formula  symmetry  functional  vibrational free energy at 50 K [meV/atom]  vibrational free energy at 100 K [meV/atom]  vibrational free energy at 200 K [meV/atom]  vibrational free energy at 298 K [meV/atom]  vibrational free energy at 600 K [meV/atom]  vibrational free energy at 1000 K [meV/atom]
Ca3MnN3  Cmcm  DFT (r2SCAN)  60  59  49  32  -58  -235
4H-Ba0.5Sr0.5MnO3  -  r2SCAN+U  63  62  52  34  -55  -230
Ca2GaMoO6  P21/c  r2SCAN+U  64  62  54  38  -47  -217
CuMg30AlO32  P4/mmm  DFT (r2SCAN)  74  73  69  58  -11  -156
La3CdAlS7  P63  DFT (r2SCAN)  35  31  13  -15  -144  -375
hexagonal GdInO3  -  DFT (r2SCAN)  57  55  44  25  -72  -256
Sr3Ta6Si4O26  P-62m  DFT (r2SCAN)  75  73  63  45  -43  -213
ilmenite-type TiSnO3  R-3  r2SCAN+rVV10  63  62  51  34  -57  -234
CaTe2O5  P21/c  DFT (r2SCAN)  61  58  46  25  -74  -262
AlVW2O8  P2/c  r2SCAN+U  76  75  69  56  -18  -170
ilmenite-type TlSbO3  -  r2SCAN+rVV10  60  57  42  19  -87  -282
KLiSi2O5  P21  DFT (r2SCAN)  88  87  78  64  -13  -166